Calculated properties

PBEsol+DMFT gives the Fe-Ir compound Fe$_{2}$Ir in No. 12 a largest paramagnetic-state d-shell local moment at long times of 2.280 μ_B and a max. instantaneous d moment of 2.618 μ_B. TASK predicts that an iridium substitutional on cobalt (site 7 of 7) in Fe-Co compound Fe$_{5}$Co$_{7}$ in No. 156 (14.3% Ir) (remark: doubtful: the result may owe much to the strain of another method's geometry) has a total magnetization of the cell of 24.82 μ_B and a largest on-site spin moment of 2.830 μ_B.